First-principles data

We ran HSE06 on a (001) film of TiTa<sub>2</sub>Ge<sub>6</sub> (~14 Å thick ({0001} of the parent hexagonal lattice), outermost Ta replaced by Zr) and found that its theoretical VBM–CBM gap is 0.00 eV.
We ran r²SCAN on the (11-20) surface of CaMg5P4 (P-3m1) (4.2 Å film) and found that its theoretical VBM–CBM gap is 1.81 eV.
When Pb<sub>4</sub>GeTe<sub>5</sub>(11-20) surface (R-3m, #166) (4.5 Å slab) is calculated with HSE06, the theoretical VBM–CBM gap is 1.47 eV.
When CaMnF<sub>6</sub>(010) surface (C2/m, #12) (11.4 Å slab) is calculated with HSE06, the theoretical VBM–CBM gap is 4.19 eV.
When LaYAuZn(110) surface (P4mm, #99) (10.2 Å slab) is calculated with r2SCAN+SOC, the theoretical VBM–CBM gap is 0.00 eV.
When HfPd<sub>2</sub>Si<sub>2</sub>(100) surface (I4/mmm, #139) (7.8 Å slab) is calculated with sX-LDA, the theoretical VBM–CBM gap is 0.00 eV.
When the (100) surface of CaCoNiSi2 (I-4m2) (7.7 Å film) is calculated with r2SCAN+rVV10, the theoretical VBM–CBM gap is 0.00 eV.
We ran r2SCAN-L on HfPd<sub>2</sub>P<sub>2</sub> (P-3m1, #164) and found that its theoretical VBM–CBM gap is 0.00 eV.
We ran r²SCAN on CrPdAs(001) surface (Pnma, #62) (7.5 Å slab) and found that its theoretical VBM–CBM gap is 0.00 eV.
We ran HSE06 on HfNb<sub>3</sub>CN<sub>2</sub>(010) surface (Imm2, #44) (11.1 Å slab) and found that its theoretical VBM–CBM gap is 0.00 eV.
When InBiTe<sub>2</sub>(11-20) surface (R-3m, #166) (9.0 Å slab) is calculated with HSE06, the theoretical VBM–CBM gap is 0.56 eV.
We ran r2SCAN+rVV10 on Ba<sub>2</sub>Cu<sub>3</sub>BiO<sub>6</sub> (P4/mmm, #123) and found that its theoretical VBM–CBM gap is 0.00 eV.
We ran HSE06 on Sr2Bi2O2S3 (C2/m) and found that its theoretical VBM–CBM gap is 2.10 eV.
When a (110) film of TaNbSi (thickness ≈ 9 Å, indexed as {112} in the underlying tetragonal cell, Hf substituted for the outermost Ta) is calculated with HSE06, the theoretical VBM–CBM gap is 0.00 eV.
We ran HISS on Ba<sub>2</sub>CoB<sub>2</sub>O<sub>6</sub> (C2/m, #12) (remark: not the ground state) and found that its theoretical VBM–CBM gap is 5.77 eV.
When La<sub>3</sub>Au<sub>4</sub>Sn<sub>2</sub>(010) surface (C2/m, #12) (4.7 Å slab) is calculated with r2SCAN+SOC, the theoretical VBM–CBM gap is 0.00 eV.
When Mg<sub>2</sub>Hf<sub>2</sub>Ti(110) surface (I4/mmm, #139) (6.4 Å slab) is calculated with r²SCAN, the theoretical VBM–CBM gap is 0.00 eV.
We ran rMS-RPBEl on AuSnSb(001) surface (Pbca, #61) (19.7 Å slab) and found that its theoretical VBM–CBM gap is 0.00 eV.
We ran HSE06 on HfZrCoNi (Amm2) and found that its theoretical VBM–CBM gap is 0.00 eV.
When Ti<sub>3</sub>MoCu<sub>2</sub>(110) surface (P4/mmm, #123) (6.7 Å slab) is calculated with HSE06, the theoretical VBM–CBM gap is 0.00 eV.
When Zr<sub>3</sub>Ga<sub>3</sub>Al(001) surface (C2/m, #12) (12.6 Å slab) is calculated with LDA, the theoretical VBM–CBM gap is 0.00 eV.
We ran r²SCAN on BaLiCuAs<sub>2</sub> (P4/nmm, #129) and found that its theoretical VBM–CBM gap is 0.00 eV.
We ran HSE06 on NbNi<sub>2</sub>Si<sub>2</sub>(100) surface (I4/mmm, #139) (3.6 Å slab) and found that its theoretical VBM–CBM gap is 0.00 eV.
When SrCa<sub>3</sub>Sc<sub>2</sub>Ag<sub>8</sub>Ge<sub>6</sub> (Fmm2, #42) is calculated with HSE06, the theoretical VBM–CBM gap is 0.00 eV.
We ran PBEsol on Pb<sub>2</sub>STe (C2/m, #12) (remark: doubtful: it relaxed to a cell whose proportions differ from the given one's by over 8%) and found that its theoretical VBM–CBM gap is 0.45 eV.
We ran HSE06 on a (110) film of Pt<sub>8</sub>Pd (parent-cubic {100} orientation, with a thickness of about 12 Å) and found that its theoretical VBM–CBM gap is 0.00 eV.
We ran HISS on HfTiAu2 (C2/m) and found that its theoretical VBM–CBM gap is 0.00 eV.
We ran HISS+SOC on a (110) film of AuBi (about 10 Å thick, with Ag for the outermost Au) and found that its theoretical VBM–CBM gap is 0.00 eV.
When GaAl<sub>2</sub>As<sub>3</sub>(10-10) surface (P6<sub>3</sub>mc, #186) (10.4 Å slab) is calculated with GW (G₀W₀@r2SCAN), the theoretical VBM–CBM gap is 2.21 eV.
We ran HSE06 on YPtSn(10-10) surface (P-62m, #189) (19.3 Å slab) and found that its theoretical VBM–CBM gap is 0.00 eV.
Experiment gives bulk Ag2SnTe3 (phase not stated) a band gap of 0.08 eV (electrical). When Ag<sub>2</sub>SnTe<sub>3</sub>(110) surface (Cmc2<sub>1</sub>, #36) (13.5 Å slab) is calculated with PBEsol, the theoretical VBM–CBM gap is 0.28 eV.
When NaLiTe(100) surface (P4/nmm, #129) (6.7 Å slab) is calculated with evGW0@r2SCAN, the theoretical VBM–CBM gap is 4.06 eV.